Calculated properties

[r2SCAN on HSE06 geometries] w-aluminum nitride, Hf_Al-Vac_N, charge -1, spin 1/2, about C1 symmetry, nucleus: N with 4 Al at 1.87 to 1.96 Å, 3.53 Å from the atom with the most spin, mean of 2 alike: ¹⁴N NQCC = -0.23 MHz, integrated spin magnetization in the atom's Voronoi volume = 0.063 electrons
[r2SCAN on HSE06 geometries] wurtzite gallium nitride, Sc_Ga-Nᵢ, charge +1, spin 1, about Cs symmetry, nucleus: N with 1 N at 1.26 Å, 2 Ga at 1.98 Å and 1 Sc at 2.59 Å, part of the defect, 1.26 Å from the atom with the most spin: ¹⁴N NQCC = 0.68 MHz, integrated spin magnetization in the atom's Voronoi volume = 0.710 electrons
[r2SCAN on HSE06 geometries] c-boron nitride, C_B-S_N, charge +1, spin 1/2, about C3v symmetry, nucleus: N with 4 B at 1.53 to 1.58 Å, 4.39 Å from the atom with the most spin, mean of 3 alike (remark: the sign means little, as η is near 1): ¹⁴N NQCC = 0.43 MHz